Computed values

## rhombohedral SrTiF<sub>6</sub> (space group R-3m, #166)
DFT-LDA results
m<sub>e</sub>*: 3.83 m_e

## hexagonal LiTaO<sub>2</sub> (space group P6<sub>3</sub>/mmc, #194)
TASK results
m<sub>e</sub>*: 1.44 m_e

## rhombohedral ScZn<sub>3</sub>InO<sub>6</sub> (space group R3m, #160)
PBEsol+U results
m<sub>e</sub>*: 0.25 m_e

## CuAgCl2 (space group P-4m2)
MGGAC results
m<sub>e</sub>*: 0.30 m_e

## orthorhombic ZnCd<sub>2</sub>O<sub>3</sub> (space group Cmc2<sub>1</sub>, #36)
r2SCAN+rVV10 results
m<sub>e</sub>*: 0.07 m_e

## tetragonal HgZn<sub>4</sub>Te<sub>5</sub> (space group I-4m2, #119)
TM results
m<sub>e</sub>*: 0.08 m_e

## Te2As2S (space group R-3m)
r2SCAN+D4 results
m<sub>e</sub>*: 0.11 m_e

## tetragonal Pb<sub>6</sub>MgSe<sub>7</sub> (space group I4/mmm, #139)
DFT (PBEsol) results
m<sub>e</sub>*: 0.18 m_e

## KInS (space group P21/m)
DFT (PBEsol) results
remark: doubtful
m<sub>e</sub>*: 0.40 m_e

## orthorhombic Ba<sub>3</sub>CaSe<sub>4</sub> (space group Cmmm, #65)
mBEEF results
remark: doubtful
m<sub>e</sub>*: 0.47 m_e

## cubic LiScPtSn (space group F-43m, #216)
r2SCAN meta-GGA results
m<sub>e</sub>*: 1.66 m_e

## orthorhombic InGaS<sub>2</sub> (space group Pmn2<sub>1</sub>, #31)
DFT (PBEsol) results
m<sub>e</sub>*: 0.26 m_e

## cubic NbIrSn (space group F-43m, #216)
WC results
m<sub>e</sub>*: 0.22 m_e

## tetragonal Be<sub>2</sub>CdZn<sub>2</sub>Te<sub>5</sub> (space group I-4m2, #119)
HSE06 hybrid DFT results
m<sub>e</sub>*: 0.20 m_e

## ZrSe2I2 (space group C2/m)
HSE06+D3(BJ) results
m<sub>e</sub>*: 0.85 m_e

## La3YSc4S12 (space group Pm)
MS0 results
m<sub>e</sub>*: 1.04 m_e